Computed values

* α-AlF3(01-12) at the pentacoordinated surface site, reaction Al* + 3 F* + 2 Al(CH3)3(g) → Al vacancy + 3 AlF(CH3)2(g) at a top Al atom (originally bonded to 5 F), in-plane supercell area: 1.92 nm2: rev-vdW-DF2//r²SCAN+rVV10 (remark: r2SCAN+rVV10 missed its lab check on which materials etch) overall reaction energy per removed atom 4.18 eV
* F-terminated α-Al2O3(0001) (10.2 F/nm²), reaction Al* + 3 F* + Ga(NMe2)3(g) → Al vacancy + AlF2(NMe2)(g) + GaF(NMe2)2(g) at a top Al atom (originally bonded to 3 F and 3 O), for a reconstructed variant of the surface, lateral cell area 1.37 nm²: HSE06-D3(BJ)//r²SCAN+rVV10 (remark: r2SCAN+rVV10 missed its lab check on which materials etch; the starting site has a lower form; the surface has many rebuilt forms, and lower ones may exist) overall reaction energy per removed atom 4.68 eV
* HfF4(100), reaction Hf* + 4 F* + 2 CH4(g) → Hf vacancy + HfF2(CH3)2(g) + 2 HF(g) at a top Hf atom (originally bonded to 6 F), 1.52 nm² cell: RPBE//r²SCAN+rVV10 (remark: r2SCAN+rVV10 missed its lab check on which materials etch) overall reaction energy per removed atom 5.35 eV
* Cl-terminated m-HfO2(-111) (9.2 Cl nm⁻²), reaction Hf* + 4 Cl* + 4 Hhfac(g) → Hf vacancy + Hf(hfac)4(g) + 4 HCl(g) at a top Hf atom (originally bonded to 4 O and 3 Cl), in-plane supercell area: 1.31 nm2: RPBE//r²SCAN+rVV10 (remark: r2SCAN+rVV10 missed its lab check on which materials etch; includes the strain of a crowded layer; may include a rearrangement of the surface) overall reaction energy per removed atom -2.03 eV